DFT results

adsorbed Si₃H₈ on Si-terminated CoSi₂(111) carrying 5.4 pre-adsorbed Co per nm², surface cell area 1.12 nm² by r2SCAN+rVV10//rev-vdW-DF2 (remark: the same calculation in rev-vdW-DF2 missed its lab check on clean surfaces; may include the slab's own magnetism; a pose with a barely broken bond is lower; an adsorbed state may be short-lived; it may split as it lands; it binds differently on the clean surface) -> ΔΔE_ads vs. clean surface (positive = weaker binding) -2.66 eV
NO adsorbed on Ru(0001) precovered with 1.9 chd per nm², 1.59 nm² cell, chd: 1,3-cyclohexadiene by rev-vdW-DF2 (remark: this method missed its lab check on clean surfaces; the clean surface's cell may differ in width) -> ΔΔE_ads vs. clean surface (positive = weaker binding) -0.19 eV
SiH3CH3 adsorbed on Si-terminated C54-TiSi2(111) precovered with 10.3 Cl per nm², 1.36 nm² cell by optB88-vdW//rev-vdW-DF2 (remark: the same calculation in rev-vdW-DF2 missed its lab check on clean surfaces; the surface itself rearranges; the layer rearranges into a lower form than its reference; may include a further rebuilding of the surface; it binds differently on the clean surface) -> ΔΔE_ads vs. clean surface (positive = weaker binding) 0.06 eV
CH3CH(CH3)OH adsorbed on Mo(110) precovered with 2.3 (Cp) per nm², 1.75 nm² cell by RPBE//rev-vdW-DF2 (remark: the same calculation in rev-vdW-DF2 missed its lab check on clean surfaces; the clean surface's cell may differ in width) -> ΔΔE_ads vs. clean surface (positive = weaker binding) 0.66 eV
(CH₃)₃CNH₂ on Ir(111) at an initial Cp coverage of 1.9 nm⁻², surface cell area 1.61 nm² by RPBE//rev-vdW-DF2 (remark: the same calculation in rev-vdW-DF2 missed its lab check on clean surfaces; the layer has a lower arrangement that the search missed; the clean surface's cell may differ in width) -> ΔΔE_ads vs. clean surface (positive = weaker binding) 0.45 eV
Si₂H₆* on Si-terminated NbSi₂(101̄2) precovered by CH₃O* at 7.8 nm⁻², surface cell area 1.53 nm² by rev-vdW-DF2 (remark: this method missed its lab check on clean surfaces; the surface itself rearranges; an adsorbed state may be short-lived; it may split as it lands; it binds differently on the clean surface) -> ΔΔE_ads vs. clean surface (positive = weaker binding) 0.70 eV
Al(CH3CH(CH2)CH3)3 adsorbed on Al-terminated θ-CuAl2(001) precovered with 2.7 (Cp) per nm², surface cell area 1.83 nm² by r2SCAN+rVV10//rev-vdW-DF2 (remark: the same calculation in rev-vdW-DF2 missed its lab check on clean surfaces; an adsorbed state may be short-lived; it binds differently on the clean surface) -> ΔΔE_ads vs. clean surface (positive = weaker binding) 0.05 eV
HI(ads) on (Co,Si)-terminated CoSi(100) with I preadsorbed at 6.0 nm⁻², surface cell area 1.17 nm² by r2SCAN+rVV10//rev-vdW-DF2 (remark: the same calculation in rev-vdW-DF2 missed its lab check on clean surfaces; the slab's lower magnetic state isn't used; it binds differently on the clean surface) -> ΔΔE_ads vs. clean surface (positive = weaker binding) 0.49 eV
AlH(CH₃) on Al/Rh-terminated RhAl(110) at an initial Al adatom coverage of 15.8 × 10¹⁴ cm⁻², surface cell area 1.01 nm² by optB88-vdW//rev-vdW-DF2 (remark: the same calculation in rev-vdW-DF2 missed its lab check on clean surfaces; the surface itself rearranges; an adsorbed state may be short-lived; a bond is so stretched that an adsorbate may be little more than its pieces; the clean surface was searched harder than the layer) -> ΔΔE_ads vs. clean surface (positive = weaker binding) 1.28 eV
CH₃O/Rh(111) with 1.9 acac nm⁻² preadsorbed, 1.57 nm² cell, acac: acetylacetonate by optB88-vdW//rev-vdW-DF2 (remark: the same calculation in rev-vdW-DF2 missed its lab check on clean surfaces; the clean surface's cell may differ in width) -> ΔΔE_ads vs. clean surface (positive = weaker binding) -0.07 eV
SiH2Cl2 adsorbed on Ru/Si-terminated CsCl-type RuSi(110) precovered with 3.1 PF3 per nm², surface cell area 0.97 nm² by rev-vdW-DF2 (remark: this method missed its lab check on clean surfaces; it may split as it lands; an adsorbed state may be short-lived) -> ΔΔE_ads vs. clean surface (positive = weaker binding) 0.44 eV
AlH(CH₃)₂ coadsorbed with a pre-existing Cp adlayer (2.4 per nm²) on Al/Ni-terminated NiAl(110), surface cell area 1.64 nm² by r2SCAN+rVV10//rev-vdW-DF2 (remark: the same calculation in rev-vdW-DF2 missed its lab check on clean surfaces; the layer rearranges into a higher form than its reference, and a lower one may exist; the search may have missed a lower arrangement of the layer; the clean surface's cell may differ in width) -> ΔΔE_ads vs. clean surface (positive = weaker binding) 0.04 eV
adsorbed TaCl₅ on Si-terminated TaSi₂(101̄2) carrying 6.5 pre-adsorbed I per nm², surface cell area 1.53 nm² by RPBE//rev-vdW-DF2 (remark: the same calculation in rev-vdW-DF2 missed its lab check on clean surfaces; the surface itself rearranges; an adsorbed state may be short-lived; the search may have missed a lower arrangement of the layer; the clean surface was searched harder than the layer; it binds differently on the clean surface) -> ΔΔE_ads vs. clean surface (positive = weaker binding) 0.49 eV
Sc(acac)3 adsorbed on Al/Sc-terminated Al3Sc(111) precovered with 15.3 Al per nm², 2.03 nm² cell, acac: acetylacetonate by optB88-vdW//rev-vdW-DF2 (remark: the same calculation in rev-vdW-DF2 missed its lab check on clean surfaces; the surface itself rearranges; an adsorbed state may be short-lived; it binds differently on the clean surface) -> ΔΔE_ads vs. clean surface (positive = weaker binding) 0.67 eV
SiH2I2 adsorbed on Ni/Si-terminated NiSi(111) precovered with 6.9 Cl per nm², 1.16 nm² cell by optB88-vdW//rev-vdW-DF2 (remark: the same calculation in rev-vdW-DF2 missed its lab check on clean surfaces; it may split as it lands; an adsorbed state may be short-lived; it binds differently on the clean surface) -> ΔΔE_ads vs. clean surface (positive = weaker binding) 0.13 eV
SiH₃N(CH₃)₂ adsorbed on Si-terminated MnP-type RhSi(011) (axes b < a < c) precovered with 7.6 Cl per nm², surface cell area 1.58 nm² by r2SCAN+rVV10//rev-vdW-DF2 (remark: the same calculation in rev-vdW-DF2 missed its lab check on clean surfaces; the layer rearranges into a higher form than its reference, and a lower one may exist; an adsorbed state may be short-lived; it may split as it lands) -> ΔΔE_ads vs. clean surface (positive = weaker binding) 0.85 eV
SiH₃SiH₂ adsorbed on Si-terminated IrSi(011) (axes b < a < c) with 5.1 F per nm² adsorbed beforehand, surface cell area 1.57 nm² by rev-vdW-DF2 (remark: this method missed its lab check on clean surfaces; a bond is so stretched that an adsorbate may be little more than its pieces; an adsorbate has partly split) -> ΔΔE_ads vs. clean surface (positive = weaker binding) 0.10 eV